Computed values

MgCoF₆ (P3̄1c, #163)
functional: r²SCAN+U shifted to the HSE06 gap
refractive index at long wavelengths: 1.71
electronic permittivity: 2.92
refractive index at 589 nm: 1.76
birefringence at long wavelengths: 0.002
birefringence at 589 nm: 0.003
Abbe number: 18

Rb2LiAlSb2 (Ibam)
functional: r²SCAN+rVV10
quadrupole coupling size (Li): 0.082 MHz
highest NQR line (Li): 0.043 MHz
field gradient Vzz (Al): 0.33 ×10²¹ V/m²
field gradient's asymmetry (Al): 0.03
quadrupole coupling size (Al): 1.17 MHz
highest NQR line (Al): 0.350 MHz

C14H12N4PbS2 (Pc)
functional: r²SCAN+rVV10 shifted to the HSE06 gap
refractive index at 589 nm (at 4° from c): 1.76
refractive index at 589 nm (nearly perpendicular to the bc plane): 1.93
refractive index at 589 nm (along b): 2.04

CrNiIr (Imm2, #44)
functional: r2SCAN
largest spin moment within a sphere: 2.22 μB